LAK with a full core hole on r²SCAN geometries predicts that an O atom (of a hydroxyl; neighbours Ga at 1.95 Å (which has 4 O), In at 2.31 Å (5 O), In at 2.37 Å (5 O); H at 0.983 Å; 0.98 Å from the defect) at interstitial H (charge +1; as a hydroxyl; nearest metals Ga at 2.4 Å, Ga at 2.6 Å, In at 2.7 Å, In at 2.8 Å and In at 2.8 Å) in a-InGaZnO4 (remark: such values missed their lab check; a learned potential made the glass) has a shift in the O K-edge absorption threshold with respect to the same atom without the defect of 2.26 eV and an O K-edge XAS centroid shift vs. the same atom in the defect-free structure of 0.93 eV.
r²SCAN with half a core hole predicts that an O atom (of a hydroxyl; neighbours Zn at 2.01 Å (which has 4 O), Zn at 2.08 Å (5 O), In at 2.36 Å (6 O); H at 0.970 Å; 0.97 Å from the defect) at interstitial H (charge +1; as a hydroxyl; nearest metals Zn at 2.4 Å, Zn at 2.6 Å, Zn at 2.9 Å, In at 2.9 Å and In at 3.4 Å) in amorphous In-Ga-Zn oxide (In:Ga:Zn = 1:1:2) (remark: such values missed their lab check; a learned potential made the glass) has a shift in the O K-edge absorption threshold with respect to the same atom without the defect of 2.27 eV and an O K-edge XAS centroid shift vs. the same atom in the defect-free structure of 1.43 eV.